{"compound": "interstitial H near the interface of amorphous HfO2 on amorphous In2O3", "system": "0.6 Å into the amorphous In2O3 from interface 1, bonded to 1 O at charge +1, bonded to 2 Hf + 1 In at charge -1", "method": "HSE06", "remark": "one site in one model; this method missed its lab check", "isotropic hyperfine coupling constant A_iso of the 1H nucleus with the most spin density, charge state 0 [MHz]": 902.0}